{"compound": "non-crystalline In–Ga–Zn oxide with [In]:[Ga]:[Zn] = 1:4:1", "system": "O atom (bonded to 1 Ga and 2 Zn; 3.62 Å from the defect) at interstitial H (charge -1; as H on metal; nearest metals In at 1.8 Å, Ga at 2.2 Å, Ga at 2.5 Å, Ga at 2.7 Å and In at 2.8 Å)", "method": "r²SCAN", "remark": "not checked against measurements; a learned potential made the glass; usually not the lowest form at this charge; includes a lasting rearrangement of the glass; without the cell's charged background, about 0.2 eV higher per unit of positive charge; with the core hole its sign may differ", "initial-state O 1s binding energy relative to the average for oxygen in the defect-free film [eV]": -0.30, "initial-state contribution to the O 1s binding energy shift, referenced to the same atom with no defect present [eV]": 0.33}
{"compound": "gas-phase dissociation Cu(MeCp)2⁻ → Cu(MeCp) + MeCp⁻", "method": "ωB97M-V//ωB97X-D3(BJ)", "remark": "not checked against measurements", "energy change on dissociation at 0 K [eV]": 2.42}
{"compound": "a-SiO2 surface at a coverage of 4.1 OH/nm²", "system": "band of the Si-O stretch of O bonded to Mo and Si (mixed with the antisymmetric Mo-O stretch of O bonded to Mo and Si; one mode per cell) at the reacting site after the step O-H* + O-MoOCl3* → (O)2MoOCl2* + HCl (earlier: MoOCl4 binds at O-H and loses Cl as HCl), computational cell 1.5 nm² in area", "method": "rev-vdW-DF2", "remark": "not checked against measurements; one small patch, and a learned potential made the glass; the product may have lower forms", "infrared intensity per cell for polarization perpendicular to the surface [km/mol]": 36}
{"compound": "polar orthorhombic (Pca21) Hf0.5Zr0.5O2 with Y on 6.25% of the cation sites and Ta on 6.25% of the cation sites", "system": "(001) film at 0% biaxial strain, one quasi-random Hf14Zr14Y2Ta2O64 cell, uniform polarization reversal through the tetragonal structure", "method": "HSE06 on r2SCAN+rVV10 geometries", "calculated energy gap (at the transition state) [eV]": 5.49}
{"compound": "β-Si3N4(0001) surface terminated with 6.0 NH2 and 6.0 NH per nm²", "system": "band of the symmetric N-H stretch of NH2 bonded to Hf (one mode per cell) at the reacting site before the step N-Hf(NH2)(NMe2)2* + NH3 → N-Hf(NH2)2(NMe2)* + HNMe2 (earlier: Hf(NMe2)4 binds at N-H and loses NMe2 as HNMe2, then NH3 replaces the grafted group's NMe2 with NH2, releasing HNMe2), computational cell 1.5 nm² in area", "method": "r2SCAN+rVV10", "mean internuclear distance r of the bonds taking part in the stretch [angstrom]": 1.014, "axial component of the bond's Cartesian interatomic force constant [eV/Å²]": 41.1}
{"compound": "the gas-phase abstraction BBr3 + GeH3 → BBr2 + GeH3Br", "method": "PBE0-D3(BJ)//ωB97X-D3(BJ)", "remark": "the same calculation in ωB97M-V missed its lab check on activation energies; the saddle lies below the separated products", "doublet TS enthalpy relative to isolated reactants (T = 298 K) [kJ mol⁻¹]": 48.3}
{"compound": "non-crystalline Ga-Zn oxide of metal composition Ga:Zn = 5:1", "system": "Ga atom (with a share of the trapped electrons; neighbours O at 1.86, 1.94, 1.97 and 2.02 Å; nearest metal Ga at 2.60 Å; 1.61 Å from the defect) at an O vacancy (charge 0; the missing O was bonded to 3 Ga; nearest metals Ga at 1.4 Å, Ga at 1.6 Å, Ga at 2.0 Å, Ga at 2.8 Å and Zn at 3.1 Å)", "method": "LAK on r2SCAN geometries", "remark": "such values missed their lab check; a learned potential made the glass", "C_Q(⁷¹Ga) [MHz]": 11.0, "electric field gradient asymmetry parameter": 0.37}
{"compound": "the reaction Hf(NH3)CpCl* → Hf(NH2)CpCl* + H* on Hf/N-terminated HfN(100)", "method": "RPBE//rev-vdW-DF2", "remark": "the barrier may be too low, as DFT didn't follow the whole path", "energy barrier for the surface reaction from the adsorbed initial state [eV]": 0.74}